crystal; symmetry; method; remark; mixing enthalpy with respect to I4/mmm Sr4Bi2S and I4/mmm Ba4Bi2S [meV per atom]
Ba2Sr2Bi2S; I4/mmm; PET-OMat-S (machine-learned potential); doubtful: the cell and its end members may not have kept one structure; -78.27
BaSr3Bi2S; I4mm; DFT-HSE06; doubtful: the cell and its end members may not have kept one structure; -38.49
Bi2SrBa3S; Immm; PET-OMat-S (machine-learned potential); doubtful: the cell and its end members may not have kept one structure; -30.40